Computed values

formula, system, functional, remark, CBM weight on layer 2 from the bottom [%], CBM weight on layer 3 from the bottom [%]
"stack of MoSe2, MoSe2 and WSe2 (bottom to top) in AbA BcB CbC stacking", "stacking notation starts at the bottom, capitals mark anions, common in-plane lattice imposed on the layers", rev-vdW-DF2 with spin-orbit coupling, not checked against measurements, 47, 9
"stack of MoS2, WS2 and WS2 (bottom to top) in AbA BaB CbC stacking", "stacking notation starts at the bottom, capitals mark anions, common in-plane lattice imposed on the layers", HSE06 on r2SCAN+rVV10 geometries, not checked against measurements, 0.00, 0.00